First-principles data

Crystal	Symmetry	System	Method	Result
LiNbO3-type ZnGeO3	R3c, #161	Ga-for-Zn substitution, 1 of 8 replaced	PBEsol	energy of substitution 0.13 eV
orthorhombic Mo2W3GeSi9	Fmm2, #42	neutral Mo vacancy, 45 atoms per supercell	r²SCAN+rVV10	near-Fermi-level density of states (DOS, window half-width ≈ 0.4 eV) 0.126 states/eV per atom
orthorhombic TaSi3C4	Amm2, #38	Sc-for-Ta substitution, 1 of 4 replaced	HSE06	near-Fermi-level density of states (DOS, window half-width ≈ 0.4 eV) 0.174 states/eV per atom
Nb6CuPb	Pm-3	-	r2SCAN	near-Fermi-level density of states (DOS, window half-width ≈ 0.4 eV) 1.202 states/eV per atom; mixing energy relative to Nb3Cu and Nb3Pb in the Pm-3n structure 64.07 meV/atom